Simulation summary

When Pb substituting for Sn in Sr2SnO4 (space group P42/ncm) (1 in 4) is calculated with HSE, the lattice parameter a is 5.853 Å, the lattice parameter c is 12.38 Å, the mean distance between the dopant and its 6 nearest neighbours is 2.133 Å and the relative change in mean atomic volume is 2.121 %.
We ran r²SCAN on a neutral silver vacancy (V_Ag) in BaSrAg₂Sb₂ (space group P3̄m1, #164) (cell size N_atoms = 24) and found that its theoretical widest band gap in the vicinity of the Fermi level is 0.380 eV and its theoretical energy separation between the highest filled and lowest empty states is 0.000 eV.
We ran DFT-LDA on a neutral rhodium-on-niobium antisite (Rh_Nb) in NbRh₂Pt (space group P4/mmm, #123) (cell size N_atoms = 32) and found that its electronic DOS in a window of about ±0.4 eV centered on the Fermi energy is 0.844 states/eV per atom.
We ran r2SCAN+SOC on HfTi2AlN (space group Cmcm) and found that its electronic DOS in a window of about ±0.4 eV centered on the Fermi energy is 0.519 states/eV per atom.
We ran HSE on the LaFeSn₃(100) surface (space group I4mm, #107) (film thickness 9.3 Å) (remark: doubtful: it includes the strain energy of another functional's geometry) and found that its surface energy is 0.02 J/m^2.
We ran r2SCAN+SOC on the MgTiAu₄(101) surface (space group P4/mmm, #123) (film thickness 12.7 Å) (remark: doubtful: it includes the strain energy of another functional's geometry) and found that its surface energy is 1.58 J/m^2.
We ran rVV10 on a neutral hydrogen interstitial defect (Hᵢ) in ZrNb₂MoS₈ (space group Imm2, #44) (cell size N_atoms = 24) (remark: doubtful) and found that its electronic DOS in a window of about ±0.4 eV centered on the Fermi energy is 0.539 states/eV per atom, its net spin magnetic moment per cell is 0.691 Bohr magnetons and its max. atomic spin moment m_s is 0.111 Bohr magnetons.
When a sheet of ZrCl (space group P-3m1) (1 layer) is calculated with rVV10, the electronic DOS in a window of about ±0.2 eV centered on the Fermi energy is 0.568 states/eV per atom.
We ran r²SCAN on CdZn₃O₄ (space group Pmn2₁, #31) and found that its lattice parameter a is 6.656 Å, its b lattice parameter is 5.757 Å and its lattice parameter c is 5.339 Å.
We ran MS-B86bl on the SrAg₂Zn(112̄0) surface (space group R3m, #160) (film thickness 9.1 Å) (remark: doubtful: it includes the strain energy of another functional's geometry) and found that its surface energy is 0.69 J/m^2.
We ran GGA-PBEsol on SnZrBr₆ (space group R3̄, #148) and found that its elastic-constant Debye temperature T_D is 158.8 K.
We ran GGA-PBEsol on the Zr₂NbPd(110) surface (space group P4/mmm, #123) (film thickness 7.1 Å) and found that its electronic DOS in a window of about ±0.2 eV centered on the Fermi energy is 1.609 states/eV per atom.